Calculated properties

At the DFT-r2SCAN level, an O atom (bonded to 1 In and 2 Ga at 1.88 to 2.06 Å) in a-In-Ga-O (cation ratio In:Ga = 1:2) (defect-free, quenched sample 1) (remark: such values missed their lab check; a learned potential made the glass) shows a ¹⁷O quadrupole coupling C_Q (eQV_zz/h) of 4.15 MHz and a η (EFG) of 0.72.
At the r²SCAN+rVV10//rev-vdW-DF2 level, SiH₃F adsorbed on the W (110) facet (remark: the same calculation in rev-vdW-DF2 missed its lab check) shows a ΔE_ads (negative for stable adsorption) of -3.23 eV and a reaction energy to form it from the gases HF, SiH₄ and H₂ of -4.38 eV.
At the PW6B95-D3(BJ)//ωB97X-D3(BJ) level, the gas-phase oxygen transfer MoO2(acac)2 + CO → MoO(acac)2 + CO2 (acac: acetylacetonate) (remark: the same calculation in ωB97M-V missed its lab check on transition metals' reaction enthalpies) shows an enthalpy change from reactants to products at 298 K of -38.4 kJ/mol.
According to DFT-r2SCAN, oxygen-vacancy–hydrogen complex near the interface of an amorphous HfO₂ film on amorphous SiO₂ (1.2 Å into the amorphous HfO2 from interface 1) (remark: one site in one model; not checked against measurements) has a hydrogen binding energy (positive when bound, relative to the free atom) for a charge-conserving reaction at q = +1 of 3.70 eV and a hydrogen binding energy (positive when bound, relative to the free atom) for a charge-conserving reaction at q = 0 of 2.85 eV.
According to HSE06 ΔSCF on r²SCAN geometries, the Ge-As pair (Ge_Si–As_Si) in alpha-quartz O₂Si in P3₂21, trigonal (charge +1, atom: O with 1 As at 1.68 Å and 1 Ge at 1.80 Å, 1.7 Å from the defect) (remark: such values missed their lab check) has a ΔEB(O 1s) relative to the perfect crystal of 1.90 eV.
According to LAK on r²SCAN geometries, an O atom (bonded to 2 Ga and 1 Zn; 3.08 Å from the defect) at an O vacancy (charge +2; the missing O was bonded to 2 Ga and 1 Zn; nearest metals Zn at 2.2 Å, Ga at 2.3 Å, Ga at 2.3 Å, Ga at 3.0 Å and Ga at 3.2 Å) in amorphous multicomponent oxide with In, Ga and Zn cations in a mole ratio of 1:2:1 (remark: such values missed their lab check; a learned potential made the glass) has a ¹⁷O quadrupole coupling C_Q (eQV_zz/h) of -5.33 MHz.
At the harmonic transition-state theory on RPBE//rev-vdW-DF2 level, CH₃CH(CH₂)CH₃* → CH₃CH(CH)CH₃* + H* on Al/Ni-terminated NiAl(110) shows a log10 of the forward rate constant in s⁻¹ at 200 °C of 4.5, a log10 of the forward rate constant in s⁻¹ at 300 °C of 5.9, a log10 of the forward rate constant in s⁻¹ at 400 °C of 7.0 and a log10(k_rev/s⁻¹) at 300 °C, per site at unit coverages of 9.1.
At the DFT-HSE06 level, interstitial Co in cubic SrTiO3 in Pm-3m shows a shortest Co–O bond length, q = +5 of 1.74 Å, a shortest Co–O bond length, q = +3 of 1.79 Å, a shortest Co–O bond length, q = +2 of 1.83 Å and a shortest Co–O bond length, q = +1 of 1.93 Å.
At the transition-state theory with Eckart tunneling on ωB97M-V//ωB97X-D3(BJ) level, the gas-phase silylation TiCpCl3 + Si2H6 → Ti(SiH3)CpCl2 + SiH3Cl (remark: not checked against measurements) shows a log10(k∞/cm³ molecule⁻¹ s⁻¹) at 100 °C of -43.4, a log10(k∞/cm³ molecule⁻¹ s⁻¹) at 200 °C of -37.6, a log10(k∞/cm³ molecule⁻¹ s⁻¹) at 300 °C of -33.8 and a log10(k∞/cm³ molecule⁻¹ s⁻¹) at 400 °C of -31.1.
According to scalar-relativistic r²SCAN, a two-atom system of uncharged F and Hg in free space (lowest electronic state found, spin-unrestricted) has a net number of unpaired spins at a separation of 0.6 Å of 1, a net number of unpaired spins at a separation of 0.7 Å of 1, a net number of unpaired spins at a separation of 0.8 Å of 1, a net number of unpaired spins at a separation of 0.9 Å of 1, a net number of unpaired spins at a separation of 1 Å of 1 and a net number of unpaired spins at a separation of 1.1 Å of 1.
According to r²SCAN+rVV10, the reaction Ca* + 2 F* + Hacac(g) → Ca vacancy + CaF(acac)(g) + HF(g) at a top Ca atom (originally bonded to 7 F) on (111) CaF₂ (1.52 nm² cell) (remark: this method missed its lab check on which materials etch) has an overall ΔE per removed atom of 5.94 eV.
According to r²SCAN + Boltzmann transport with a constant mean free path, P₃Pd₃Sr₂ in Immm, orthorhombic (r2SCAN structure, axes a < b < c) (remark: this method missed its lab check; so anisotropic that a polycrystal's value can lie far from the mean) has an effective carrier density derived from the magnitude of the averaged Hall coefficient at 295 K of 1.09 ×10²² cm⁻³ and a Hall-effect mobility at 295 K per nm of carrier mean free path of 2.08 cm²/Vs.
At the DFT-PBEsol level, wurtzite AlN with Sc on 16.7% of the cation sites, with the dopants filling whole columns along c (stress-free, Al40Sc8N48 cell) shows a static dielectric constant perpendicular to c at fixed strain of 9.21 and an ε∥(0) for E ∥ c at fixed strain of 11.70.
At the RPBE level, the Mo-terminated A15 Mo3Si(001) / 2.8 O atoms per nm² / Mo2Si-terminated A15 Mo3Si(001) junction (listed from the bottom up, close-packed rows parallel) (remark: the same calculation in r2SCAN missed its lab check; an idealized interface) shows a work of separation for the easiest cleavage plane of 3.09 J/m2.
At the PBE0-D3(BJ)//ωB97X-D3(BJ) level, the reactant complex of the gas-phase reaction Hf(CH3O)3Cp + Si(NH2)4 → Hf(CH3O)3(NH2) + Si(NH2)3(cyclo[CHCHCHCHCH]) (singlet; second reactant: a molecular model of an amino group; surface modeled: silicon nitride) (remark: not checked against measurements) shows an enthalpy at 298 K with respect to the infinitely separated reactants of -46.9 kJ/mol.
At the r²SCAN+rVV10 level, the band of the O-H stretch of hydrogen-bonded OH bonded to two Al (one mode per cell) at the reacting site before the step O-MoF5* + H2O → O-MoF4(OH)* + HF (earlier: MoF6 binds at O-H and loses F as HF) on hydroxylated (0001) surface of α-Al₂O₃ at a bridging OH coverage of 15.3 nm⁻² (1.4 nm² cell) (remark: not checked against measurements) shows an IR intensity per cell with the field normal to the surface of 51 km/mol.